First-principles data

Task: estimate the HSEsol+SOC result for GeTe2 (germanium ditelluride) [P21/c, monoclinic] (using the SiTe2 cell parameters).
Answer: calculated direct band gap 0.917 eV

Q: What does LDA give for RbKTe [F-43m, cubic]?
A: The calculated direct band gap is 2.174 eV.

Task: estimate the evGW0@r2SCAN result for ZnCsRbO2 [I4mm, tetragonal].
Answer: calculated direct band gap 4.356 eV

Q: What does M06-2X give for MgSnF6 (magnesium hexafluorostannate) [R-3, rhombohedral]?
A: The calculated direct band gap is 9.845 eV.

Task: estimate the BLYP result for Sn2CN4 [Aea2, orthorhombic] (-1.2% [001] uniaxial strain).
Answer: calculated direct band gap 1.360 eV

Task: estimate the HSE06 result for AlB2N2P [I-4m2, tetragonal] (under an applied pressure of 20 GPa).
Answer: calculated direct band gap 2.157 eV

Task: estimate the MS0 result for ZnCsAs [C2/m, monoclinic].
Answer: calculated direct band gap 1.145 eV

Q: What does HSE06 give for SnO2 [Pnma]?
A: The calculated direct band gap is 3.286 eV.
Measurements on SnO2 (P42/mnm) find a band gap of 3.6 eV (bulk).